Formula, Space group, System, Theory, Remark, Tensile surface stress averaged over directions [N/m]
orthorhombic BiCuSe2, #62, "(001) face, top layer Se, then Cu", r²SCAN+rVV10, -, 0.0
KCuUS3, Cmcm, "(011) surface, ending in Cu over 2 S", r2SCAN, -, 0.2
Tl3PO4, P63, "(10-10) surface, ending in Tl over O", r2SCAN, -, 0.2
triclinic CaH6O16S4, #2, "(001) face, top layer HO, then O", r²SCAN+rVV10, -, 0.1
cubic Al2Ba, #227, "(110) face, top layer a half layer of Al, then BaAl", r2SCAN, -, -0.4
cubic Si3Y4, #220, "(100) face, top layer a half layer of Si, then 2 Y", r2SCAN, -, 0.5
cubic MnN (manganese mononitride), #216, "(110) face, top layer MnN, then MnN", r2SCAN, -, 0.9
Y4In2O, P21/m, "(001) surface, ending in In over Y", r2SCAN, -, 0.7
tetragonal Ca2Ni4P3Zn, #115, "(112) face, top layer NiP, then Ca2Ni2ZnP", r2SCAN, -, 1.3
tetragonal Te2Y, #129, "(001) face, top layer Te, then Y", r²SCAN+rVV10, -, 2.2
orthorhombic GeTa2, #62, "(001) face, top layer Ta, then Ge", r2SCAN, -, 1.3
KV4O8, I4/m, "(100) surface, ending in half a plane of K over O", r2SCAN, -, 1.2
tetragonal Al3Ba2Ga4In, #115, "(112) face, top layer Al, then Ga", r2SCAN, -, 1.5
Zr2Cu, I4/mmm, "(001) surface, ending in half a plane of Cu over Zr", r2SCAN, -, 1.1
tetragonal B2CrTa2, #127, "(201) face, top layer B, then Ta", r2SCAN, -, 3.1
monoclinic As3Ba, #12, "(100) face, top layer As, then 2 As", r²SCAN+rVV10, -, 1.1
tetragonal Ag2BeSiTe4, #82, "(110) face, top layer a half layer of AgBe, then Te", r²SCAN+rVV10, -, 0.1
tetragonal LuPt2Si2, #129, "(112) face, top layer PtSi, then Lu2Pt2Si2", r2SCAN, -, 2.7
orthorhombic RhSmZn, #62, "(100) face, top layer Sm, then Zn", r2SCAN, -, 1.6
YHfRh2, P4/mmm, "(100) surface, ending in half a plane of Rh over YHf", r2SCAN, -, 0.6
BaNd2CoS5, I4/mcm, "(102) surface, ending in Nd over S", r2SCAN, 4f levels left out, 0.3
orthorhombic As4Ca3Ga2, #58, "(010) face, top layer Ca, then As", r2SCAN, -, 0.2
triclinic AgFeO7V2, #2, "(010) face, top layer O, then AgFeO2, O and O", r²SCAN+U, -, 1.2
tetragonal CeMg, #123, "(211) face, top layer CeMg, then CeMg", r2SCAN, -, 0.3
orthorhombic CdHg2S2Se, #36, "(100) face, top layer HgS, then CdSe", r²SCAN+rVV10, -, 0.1
trigonal As2Se6Sn3, #147, "(0001) face, top layer Sn, then 3 Se", r²SCAN+rVV10, -, 0.1
tetragonal La2Sb, #139, "(101) face, top layer a half layer of La, then La and Sb", r²SCAN+rVV10, -, 1.3
tetragonal Pt4Si, #129, "(113) face, top layer 2 Pt, then Si", r2SCAN, -, 3.5
Rb2KFeF6, Fm-3m, "(100) surface, ending in half a plane of Rb over F", r²SCAN+U, -, -0.2
monoclinic Li2S3Sn, #15, "(13-3) face, top layer Li2S3Sn, then Li2S3Sn", r2SCAN, -, 0.8
Ba2Ta15O32, R-3, "(01-12) surface, ending in 2 O over O", r2SCAN, -, 1.4
orthorhombic CuGeHf, #62, "(001) face, top layer Cu, then Ge", r2SCAN, -, 2.0